First-principles data

Within PBEsol on HSE06 geometries, F on N's site next to F on N's site in wurtzite GaN (P63mc) (charge +1, spin 1/2, about C1 symmetry, nucleus: Ga with 3 N at 1.97 to 1.99 Å and 1 Ga at 2.51 Å, 3.13 Å from the atom with the most spin) (remark: this charge is never the stable one; the isotropic part lacks core polarization) is found to have an A_iso(⁶⁹Ga) of 144 MHz and a Ga-69 dipolar hyperfine constant A_dip (A∥ = A_iso + 2A_dip) of 17.7 MHz.